Computed values

trigonal La6In2Al (P31m, #157) by r2SCAN meta-GGA -> density of states within about 0.4 eV of the Fermi level 1.198 states/eV per atom
tetragonal Ti4CrGa3 (I4/mmm, #139), tantalum dopant on a titanium site, site fraction 1/16 by r2SCAN meta-GGA -> density of states within about 0.4 eV of the Fermi level 0.639 states/eV per atom
WTi2O6 (C222), Nb substituting for W, 1 in 4 by r2SCAN+D3(BJ)-ATM -> density of states within about 0.4 eV of the Fermi level 0.309 states/eV per atom, spin polarisation near the Fermi level 50.51 %, net spin moment of the cell 6.982 μB, largest spin moment on one atom 0.572 μB
GdIr2Si2 (I4/mmm), As substituting for Si, 1 in 10 by r2SCAN meta-GGA (remark: not the ground state) -> density of states within about 0.4 eV of the Fermi level 0.319 states/eV per atom, spin polarisation near the Fermi level 2.26 %, net spin moment of the cell 35.89 μB, largest spin moment on one atom 7.107 μB
tetragonal Hf2RuZn (P4/mmm, #123), neutral vacancy on the hafnium sublattice, simulation box of 32 atoms by r2SCAN+SOC -> density of states within about 0.4 eV of the Fermi level 0.437 states/eV per atom
orthorhombic ordered LaZnSi0.5Ge0.5 (C2221, #20) by r2SCAN meta-GGA -> density of states within about 0.4 eV of the Fermi level 0.511 states/eV per atom, highest zone-centre vibration of the computed cell 333.0 cm⁻¹, energy of mixing from LaZnSi and LaZnGe in the I-4m2 structure 1.009 meV/atom
yuanjiangite (AuSn), iron dopant on a gold site, site fraction 1/16 by HSEsol -> density of states within about 0.4 eV of the Fermi level 0.284 states/eV per atom, spin polarisation near the Fermi level -4.66 %, net spin moment of the cell 2.971 μB, largest spin moment on one atom 3.129 μB
tetragonal Rh3Pt5 (I4/mmm, #139) by GAM -> density of states within about 0.4 eV of the Fermi level 1.713 states/eV per atom
monoclinic ordered Sn0.5Ge0.5 (Cm, #8), phosphorus dopant on a germanium site (next to 2 Ge and 2 Sn), site fraction 1/18 by HSE06 hybrid DFT -> density of states within about 0.4 eV of the Fermi level 0.101 states/eV per atom
monoclinic YSc2Hf3N6 (C2/m, #12), neutral hafnium-on-scandium antisite, simulation box of 36 atoms by r2SCAN meta-GGA (remark: doubtful) -> density of states within about 0.4 eV of the Fermi level 0.209 states/eV per atom
hexagonal Ta4InC3 (P63/mmc, #194), lead dopant on an indium site, 25% Pb doping by DFT (PBEsol) -> density of states within about 0.4 eV of the Fermi level 0.295 states/eV per atom
B2 VRu (Pm-3m), Cu substituting for V, 6.25% Cu by DFT (PBEsol) -> density of states within about 0.4 eV of the Fermi level 1.281 states/eV per atom